Relaxed structures from a DFT study of S on Sb's site at the Sb core of the 90° Shockley partial in GaSb (F-43m)

They can include metastable forms and reference structures, such as a clean host or a free molecule. Learned potentials proposed many of the starting structures, and made any amorphous part.

The defect in the dipole's cell (Ga288SSb287, charge -3), relaxed in r2SCAN:
576
Lattice="21.2393 -21.3152 0.0118 23.7565 21.3152 -0.032 0 0 17.3492" pbc="T T T"
Sb 22.115 -18.216 0.024
Ga 24.586 -17.31 0.019
Sb 16.922 -14.72 0.013
Sb 24.482 -14.653 0.011
Ga 19.434 -13.8 0.016
Ga 26.946 -13.71 0.003
Sb 11.872 -11.141 0.02
Sb 19.421 -11.128 0.011
Sb 26.919 -11.07 -0.003
Ga 21.932 -10.228 0.007
Sb 21.976 -7.565 0.008
Ga 16.977 -6.665 0.001
Ga 24.484 -6.661 0.001
Ga 31.921 -6.676 -0.004
Ga 9.31 -6.63 0.018
Sb 9.222 -3.962 0.023
Sb 17.104 -4 -0.004
Sb 24.607 -4.003 0.003
Sb 31.991 -4.044 -0.002
Sb 39.225 -4.049 0.025
Ga 4.165 -3.104 0.024
Ga 19.655 -3.12 0.001
Ga 27.117 -3.095 -0.009
Sb 20.004 -0.47 0.002
Sb 41.336 -0.503 -0.009
Sb 27.406 -0.444 -0.01
Ga 22.52 0.447 -0.011
Sb 22.841 3.097 -0.002
Sb 30.381 3.085 -0.005
Sb 15.51 3.239 -0.001
Ga 32.986 3.908 0.026
Ga 40.744 3.915 -0.02
Ga 25.368 3.999 0
Ga 17.989 4.056 -0.001
Sb 33.054 6.598 0.012
Sb 18.062 6.689 -0.003
Sb 25.494 6.659 -0.003
Ga 28.017 7.545 0.002
Ga 35.601 7.463 -0.002
Ga 20.547 7.567 -0.007
Sb 20.575 10.213 -0.006
Sb 28.06 10.21 -0.003
Ga 15.612 11.077 -0.002
Ga 23.066 11.101 -0.009
Ga 30.579 11.095 0.006
Sb 15.588 13.711 0.02
Sb 23.036 13.753 -0.007
Sb 30.559 13.765 -0.005
Ga 18.05 14.622 -0.016
Ga 25.525 14.651 -0.01
Sb 25.431 17.307 -0.01
Ga 20.437 18.17 0
Ga 34.454 -3.129 0.061
Sb 34.941 -0.563 0.136
Sb 3.807 -0.446 0.113
Ga 1.271 0.446 0.057
Ga 8.608 0.434 0.081
Ga 14.942 0.678 0.346
Ga 12.656 0.67 1.345
Sb 13.231 -3.872 2.005
Sb 11.869 3.163 2.025
Sb 30.629 -11.077 2.137
Ga 33.13 -10.251 2.149
Sb 33.125 -7.629 2.147
Ga 13.175 -6.566 2.095
Ga 15.859 -3.055 2.145
Sb 31.072 -0.472 2.112
Ga 7.026 4.064 2.126
Ga 14.28 4.159 2.131
Sb 36.875 6.482 2.147
Ga 9.413 7.611 2.094
Sb 18.35 -18.226 2.178
Ga 20.839 -17.316 2.184
Sb 20.732 -14.66 2.18
Sb 28.187 -14.612 2.153
Ga 15.628 -13.842 2.183
Ga 23.226 -13.765 2.175
Sb 15.641 -11.144 2.172
Sb 23.193 -11.108 2.171
Ga 10.622 -10.187 2.19
Ga 18.161 -10.232 2.183
Ga 25.684 -10.199 2.17
Sb 18.207 -7.555 2.188
Sb 10.638 -7.483 2.181
Sb 25.718 -7.549 2.167
Ga 20.735 -6.671 2.18
Ga 28.214 -6.658 2.153
Ga 35.594 -6.74 2.21
Sb 35.59 -4.121 2.231
Sb 5.47 -3.967 2.201
Sb 20.862 -4.006 2.188
Sb 28.316 -4.007 2.155
Ga 23.391 -3.101 2.174
Ga 30.813 -3.122 2.156
Ga 38.022 -3.125 2.2
Ga 7.976 -3.022 2.237
Sb 37.473 -0.554 2.174
Sb 16.405 -0.436 2.245
Sb 23.677 -0.447 2.188
Ga 33.636 0.317 2.248
Ga 18.898 0.437 2.204
Ga 42.522 0.439 2.155
Ga 26.21 0.461 2.163
Sb 34.253 2.952 2.196
Sb 4.593 3.103 2.177
Sb 19.139 3.095 2.17
Sb 26.601 3.106 2.173
Ga 36.91 3.735 2.153
Ga 21.635 3.995 2.171
Ga 29.17 3.977 2.182
Sb 29.274 6.65 2.173
Sb 21.757 6.653 2.163
Sb 14.345 6.771 2.16
Ga 31.824 7.502 2.197
Ga 16.842 7.575 2.163
Ga 24.259 7.554 2.166
Sb 16.852 10.207 2.164
Sb 24.306 10.213 2.164
Sb 31.859 10.198 2.175
Ga 19.33 11.101 2.158
Ga 26.81 11.114 2.165
Sb 19.296 13.745 2.156
Sb 26.795 13.777 2.163
Ga 21.775 14.631 2.16
Ga 29.302 14.683 2.167
Sb 21.685 17.277 2.163
Ga 24.144 18.192 2.155
Sb 23.797 20.848 2.157
Ga 5.106 0.461 2.264
Sb 7.695 -0.355 2.423
Sb 12.664 -0.381 3.874
Ga 12.084 -2.981 4.228
Ga 38.902 0.388 4.183
Ga 10.665 4.121 4.225
Sb 10.651 6.75 4.248
Sb 16.966 -14.672 4.347
Sb 24.471 -14.657 4.346
Ga 19.469 -13.774 4.35
Ga 26.949 -13.76 4.337
Sb 11.881 -11.144 4.348
Sb 19.444 -11.111 4.345
Sb 26.907 -11.113 4.334
Ga 14.388 -10.187 4.329
Ga 21.951 -10.22 4.342
Ga 29.389 -10.231 4.314
Sb 21.992 -7.561 4.341
Sb 29.392 -7.6 4.322
Sb 14.41 -7.487 4.305
Ga 31.891 -6.804 4.314
Ga 24.496 -6.654 4.336
Sb 31.907 -4.192 4.306
Sb 39.239 -4.064 4.343
Sb 24.62 -4 4.335
Ga 27.129 -3.101 4.325
Sb 27.405 -0.451 4.328
Ga 29.925 0.407 4.294
Ga 1.252 0.452 4.343
Sb 30.426 3.046 4.348
Sb 38.334 3.025 4.329
Sb 15.424 3.104 4.276
Sb 22.847 3.101 4.343
Sb 8.199 3.234 4.33
Ga 17.913 3.982 4.329
Ga 25.374 4.006 4.338
Ga 40.82 3.98 4.318
Sb 18.029 6.636 4.326
Sb 25.504 6.67 4.334
Ga 20.518 7.535 4.327
Ga 35.627 7.458 4.318
Ga 13.125 7.619 4.329
Ga 28.027 7.568 4.332
Sb 13.12 10.241 4.328
Sb 20.558 10.187 4.322
Sb 28.084 10.24 4.33
Ga 15.62 11.065 4.337
Ga 23.047 11.089 4.33
Ga 30.61 11.147 4.332
Sb 15.603 13.69 4.345
Sb 23.022 13.742 4.329
Sb 30.624 13.835 4.329
Ga 18.064 14.614 4.334
Ga 25.508 14.643 4.327
Sb 25.406 17.298 4.327
Ga 20.443 18.183 4.332
Sb 22.108 -18.211 4.357
Ga 24.585 -17.309 4.356
Ga 16.955 -6.623 4.356
Ga 9.396 -6.512 4.36
Sb 17.044 -3.948 4.367
Sb 9.423 -3.797 4.364
Ga 34.35 -3.282 4.412
Ga 4.129 -3.112 4.356
Ga 19.618 -3.096 4.355
Sb 3.768 -0.453 4.358
Sb 41.417 -0.477 4.352
Sb 19.96 -0.446 4.438
Ga 15.148 0.429 4.393
Ga 22.501 0.45 4.388
Ga 33.065 3.846 4.393
Sb 33.085 6.557 4.372
Ga 8.797 0.669 4.698
Sb 33.941 -0.679 4.772
Ga 11.077 0.659 5.7
Sb 31.31 -0.617 6.288
Sb 37.791 -0.483 6.408
Sb 11.813 3.152 6.373
Ga 9.421 7.59 6.439
Sb 18.357 -18.217 6.535
Ga 20.846 -17.316 6.534
Sb 20.735 -14.657 6.525
Sb 28.181 -14.605 6.523
Ga 15.692 -13.772 6.514
Ga 23.229 -13.767 6.521
Sb 15.67 -11.096 6.498
Sb 23.192 -11.109 6.515
Sb 30.632 -11.088 6.481
Ga 10.629 -10.199 6.521
Ga 18.189 -10.212 6.513
Ga 25.682 -10.206 6.502
Ga 33.12 -10.224 6.509
Sb 25.713 -7.556 6.506
Sb 33.119 -7.601 6.509
Sb 10.639 -7.494 6.524
Sb 18.231 -7.547 6.507
Ga 35.613 -6.779 6.528
Ga 20.756 -6.665 6.51
Ga 28.21 -6.677 6.495
Ga 13.171 -6.57 6.496
Sb 5.441 -3.998 6.514
Sb 20.884 -4.006 6.506
Sb 28.299 -4.033 6.497
Sb 13.219 -3.875 6.484
Ga 30.794 -3.197 6.46
Ga 23.414 -3.103 6.508
Ga 37.989 -3.147 6.484
Ga 7.935 -3.049 6.511
Sb 23.75 -0.454 6.524
Ga 26.267 0.464 6.512
Ga 42.6 0.457 6.509
Sb 4.581 3.115 6.52
Sb 19.107 3.089 6.507
Sb 26.613 3.113 6.503
Ga 37.037 3.945 6.507
Ga 14.297 4.018 6.462
Ga 21.616 3.988 6.501
Ga 29.173 3.994 6.486
Ga 7.028 4.073 6.526
Sb 36.943 6.62 6.498
Sb 14.322 6.668 6.481
Sb 21.744 6.65 6.5
Sb 29.276 6.663 6.497
Ga 16.814 7.53 6.493
Ga 24.249 7.547 6.497
Ga 31.82 7.53 6.506
Sb 16.844 10.168 6.497
Sb 24.298 10.205 6.497
Sb 31.858 10.215 6.5
Ga 19.327 11.065 6.494
Ga 26.802 11.103 6.495
Sb 19.308 13.707 6.488
Sb 26.78 13.763 6.494
Ga 21.777 14.632 6.499
Ga 29.284 14.66 6.489
Sb 21.69 17.284 6.499
Ga 24.154 18.2 6.504
Sb 23.883 20.866 6.525
Sb 35.588 -4.158 6.554
Ga 15.809 -3.014 6.56
Sb 7.342 -0.432 6.616
Ga 18.655 0.446 6.594
Ga 4.859 0.453 6.57
Sb 34.513 3.017 6.564
Sb 16.054 -0.35 6.746
Ga 35.306 0.432 6.733
Sb 11.075 -0.412 8.206
Sb 14.446 -7.535 8.644
Sb 39.229 -4.095 8.63
Ga 11.717 -3.008 8.554
Sb 27.556 -0.447 8.621
Ga 30.16 0.432 8.559
Ga 38.89 0.393 8.629
Sb 30.465 3.086 8.627
Ga 10.677 4.1 8.561
Sb 10.641 6.728 8.608
Ga 13.123 7.581 8.646
Ga 18.065 14.585 8.647
Sb 22.109 -18.211 8.712
Ga 24.583 -17.309 8.702
Sb 16.96 -14.664 8.695
Sb 24.481 -14.651 8.691
Ga 19.467 -13.768 8.696
Ga 26.947 -13.71 8.681
Sb 11.883 -11.132 8.7
Sb 19.44 -11.102 8.69
Sb 26.92 -11.068 8.676
Ga 14.402 -10.218 8.674
Ga 21.949 -10.211 8.685
Ga 29.412 -10.189 8.651
Sb 21.991 -7.55 8.686
Sb 29.438 -7.546 8.664
Ga 16.983 -6.659 8.68
Ga 24.502 -6.65 8.68
Ga 31.933 -6.677 8.679
Ga 9.311 -6.63 8.691
Sb 9.221 -3.962 8.697
Sb 17.106 -3.995 8.673
Sb 24.63 -3.991 8.68
Sb 31.987 -4.035 8.669
Ga 4.167 -3.102 8.704
Ga 19.658 -3.115 8.68
Ga 27.148 -3.086 8.668
Sb 20.006 -0.466 8.679
Sb 41.399 -0.479 8.664
Ga 22.525 0.449 8.67
Sb 38.329 3.026 8.688
Sb 8.261 3.114 8.663
Sb 22.84 3.1 8.669
Sb 15.505 3.239 8.674
Ga 33.077 3.897 8.678
Ga 25.367 4.003 8.663
Ga 40.821 3.985 8.683
Ga 17.983 4.061 8.674
Sb 33.088 6.593 8.661
Sb 18.057 6.693 8.67
Sb 25.492 6.663 8.666
Ga 28.015 7.549 8.663
Ga 35.631 7.475 8.676
Ga 20.542 7.57 8.67
Sb 13.119 10.21 8.654
Sb 20.572 10.215 8.672
Sb 28.06 10.213 8.665
Ga 15.618 11.041 8.666
Ga 23.062 11.103 8.667
Ga 30.578 11.102 8.667
Sb 15.603 13.665 8.679
Sb 23.035 13.754 8.667
Sb 30.558 13.771 8.663
Ga 25.524 14.655 8.668
Sb 25.434 17.31 8.669
Ga 20.425 18.175 8.658
Ga 34.5 -3.257 8.772
Sb 3.811 -0.445 8.806
Ga 8.604 0.433 8.758
Ga 1.279 0.452 8.762
Ga 14.937 0.678 9.022
Sb 34.988 -0.671 9.141
Ga 12.652 0.669 10.022
Sb 13.231 -3.871 10.68
Sb 37.607 -0.669 10.703
Sb 11.867 3.162 10.701
Sb 28.187 -14.61 10.832
Sb 30.626 -11.076 10.819
Ga 25.691 -10.192 10.85
Ga 33.12 -10.244 10.835
Sb 33.114 -7.618 10.845
Sb 25.731 -7.541 10.847
Ga 13.176 -6.563 10.773
Ga 28.23 -6.645 10.837
Sb 28.341 -3.993 10.838
Ga 38.015 -3.277 10.811
Ga 15.858 -3.054 10.82
Ga 23.404 -3.096 10.847
Sb 31.154 -0.471 10.824
Sb 23.729 -0.446 10.841
Ga 26.29 0.453 10.798
Sb 19.137 3.1 10.843
Sb 26.617 3.105 10.819
Ga 21.635 3.999 10.842
Ga 29.183 3.971 10.811
Ga 7.027 4.065 10.803
Ga 14.278 4.157 10.807
Sb 36.875 6.492 10.848
Sb 29.28 6.648 10.819
Sb 21.756 6.656 10.838
Sb 14.345 6.769 10.838
Ga 31.823 7.52 10.832
Ga 9.412 7.612 10.773
Ga 16.842 7.571 10.842
Ga 24.258 7.556 10.836
Sb 16.854 10.201 10.846
Sb 24.306 10.214 10.837
Sb 31.858 10.21 10.829
Ga 19.329 11.1 10.84
Ga 26.811 11.113 10.836
Sb 19.294 13.745 10.84
Sb 26.796 13.775 10.838
Ga 21.773 14.628 10.833
Ga 29.303 14.68 10.841
Sb 21.68 17.276 10.822
Ga 24.139 18.193 10.831
Sb 18.351 -18.223 10.887
Ga 20.844 -17.313 10.881
Sb 20.733 -14.658 10.865
Ga 15.631 -13.84 10.867
Ga 23.228 -13.761 10.858
Sb 15.642 -11.142 10.854
Sb 23.199 -11.104 10.851
Ga 10.623 -10.183 10.865
Ga 18.163 -10.231 10.861
Sb 18.211 -7.553 10.866
Sb 10.639 -7.48 10.856
Ga 35.615 -6.842 10.879
Ga 20.739 -6.667 10.856
Sb 35.596 -4.242 10.938
Sb 5.471 -3.969 10.878
Sb 20.872 -4.002 10.862
Ga 30.848 -3.118 10.854
Ga 7.977 -3.023 10.913
Sb 16.404 -0.435 10.918
Ga 18.895 0.442 10.876
Ga 42.5 0.444 10.859
Sb 34.233 2.996 10.9
Sb 4.595 3.103 10.857
Ga 36.893 3.748 10.867
Sb 23.781 20.849 10.861
Ga 5.112 0.462 10.95
Sb 7.699 -0.356 11.103
Ga 33.64 0.383 11.131
Sb 12.666 -0.381 12.55
Ga 12.085 -2.98 12.903
Ga 10.668 4.122 12.901
Sb 10.654 6.752 12.924
Sb 22.123 -18.21 13.041
Ga 24.597 -17.3 13.036
Sb 16.92 -14.735 13.032
Sb 24.482 -14.647 13.025
Ga 19.433 -13.81 13.031
Ga 26.96 -13.74 13.015
Sb 11.876 -11.139 13.028
Sb 19.426 -11.139 13.023
Sb 26.927 -11.088 13.013
Ga 14.383 -10.19 13.01
Ga 21.937 -10.234 13.019
Ga 29.411 -10.186 12.995
Sb 21.988 -7.57 13.016
Sb 14.409 -7.489 12.982
Sb 29.438 -7.545 13.006
Ga 24.494 -6.655 13.012
Ga 31.932 -6.679 13.012
Ga 16.953 -6.625 13.032
Ga 9.395 -6.512 13.035
Sb 24.628 -3.998 13.008
Sb 32.005 -4.043 13.022
Sb 39.239 -4.049 13.021
Sb 17.045 -3.949 13.041
Sb 9.424 -3.798 13.039
Ga 4.127 -3.116 13.033
Ga 19.619 -3.096 13.024
Ga 27.142 -3.092 13.006
Sb 3.766 -0.456 13.04
Sb 41.296 -0.512 13.008
Sb 27.438 -0.442 12.994
Ga 22.517 0.447 13.035
Ga 1.249 0.45 13.032
Ga 29.959 0.457 12.99
Sb 15.427 3.103 12.95
Sb 22.854 3.099 13.005
Sb 30.393 3.096 13.006
Sb 8.204 3.234 13.005
Ga 40.744 3.898 13.022
Ga 17.915 3.984 13.006
Ga 25.384 4 12.996
Sb 18.031 6.639 13.007
Sb 33.053 6.625 13.024
Sb 25.508 6.665 12.998
Ga 20.52 7.537 13.006
Ga 35.607 7.467 13.006
Ga 13.126 7.622 13.006
Ga 28.034 7.558 12.993
Sb 13.122 10.245 13.006
Sb 20.557 10.191 13.005
Sb 28.086 10.232 12.997
Ga 15.626 11.054 13.025
Ga 23.049 11.087 13.005
Ga 30.611 11.14 13
Sb 15.609 13.676 13.046
Sb 23.02 13.741 13.004
Sb 30.625 13.829 13.001
Ga 18.056 14.619 13.019
Ga 25.508 14.639 13.002
Sb 25.402 17.294 13.001
Ga 20.453 18.166 12.997
Ga 34.466 -3.11 13.054
Sb 35.013 -0.548 13.127
Sb 19.971 -0.447 13.099
Ga 38.673 0.226 13.106
Ga 15.15 0.428 13.067
Sb 38.223 2.904 13.072
Ga 32.987 3.949 13.06
Ga 8.806 0.67 13.374
Ga 11.083 0.661 14.377
Sb 11.818 3.154 15.048
Sb 31.155 -0.471 15.145
Ga 14.302 4.018 15.136
Ga 9.431 7.608 15.112
Sb 18.346 -18.247 15.208
Ga 20.837 -17.327 15.205
Sb 20.725 -14.669 15.2
Sb 28.192 -14.595 15.197
Ga 15.618 -13.849 15.193
Ga 23.221 -13.769 15.194
Sb 15.637 -11.151 15.172
Sb 23.191 -11.11 15.189
Sb 30.648 -11.067 15.155
Ga 10.621 -10.194 15.198
Ga 18.159 -10.247 15.187
Ga 25.683 -10.196 15.176
Ga 33.133 -10.187 15.178
Sb 18.215 -7.573 15.18
Sb 33.149 -7.556 15.183
Sb 10.637 -7.491 15.2
Sb 25.721 -7.544 15.18
Ga 20.741 -6.68 15.181
Ga 35.64 -6.694 15.209
Ga 13.17 -6.57 15.17
Ga 28.218 -6.644 15.172
Sb 35.624 -4.063 15.228
Sb 5.442 -4.005 15.188
Sb 20.874 -4.018 15.176
Sb 28.328 -3.996 15.178
Sb 13.22 -3.874 15.159
Ga 7.935 -3.052 15.186
Ga 23.404 -3.11 15.175
Ga 30.828 -3.105 15.18
Ga 38.064 -3.081 15.198
Ga 15.811 -3.014 15.233
S 37.943 -0.716 15.202
Sb 23.733 -0.459 15.183
Ga 42.516 0.418 15.179
Ga 4.871 0.455 15.24
Ga 26.242 0.466 15.163
Sb 34.204 2.943 15.212
Sb 4.596 3.119 15.193
Sb 19.114 3.087 15.18
Sb 26.597 3.113 15.175
Ga 36.818 3.784 15.2
Ga 21.627 3.983 15.172
Ga 29.148 4.002 15.175
Ga 7.039 4.082 15.199
Sb 36.855 6.51 15.176
Sb 21.751 6.646 15.172
Sb 14.327 6.668 15.153
Sb 29.265 6.668 15.175
Ga 16.816 7.534 15.176
Ga 24.258 7.54 15.17
Ga 31.805 7.541 15.193
Sb 16.845 10.173 15.189
Sb 24.302 10.2 15.17
Sb 31.85 10.222 15.18
Ga 19.324 11.077 15.174
Ga 26.808 11.093 15.169
Sb 19.298 13.723 15.177
Sb 26.783 13.754 15.167
Ga 21.774 14.628 15.175
Ga 29.287 14.651 15.164
Sb 21.682 17.277 15.178
Ga 24.145 18.195 15.175
Sb 23.83 20.857 15.182
Sb 7.349 -0.434 15.289
Ga 33.738 0.255 15.284
Ga 18.665 0.445 15.261
Sb 16.062 -0.35 15.417
Sb 11.079 -0.412 16.88
Ga 11.718 -3.009 17.228
Ga 10.681 4.103 17.234
Ga 14.391 -10.23 17.343
Ga 29.409 -10.189 17.321
Sb 14.441 -7.544 17.315
Sb 29.432 -7.55 17.334
Ga 38.746 0.205 17.315
Ga 29.932 0.446 17.282
Sb 38.25 2.891 17.295
Sb 8.266 3.115 17.337
Sb 10.645 6.732 17.279
Ga 13.128 7.585 17.314
Sb 13.125 10.214 17.317
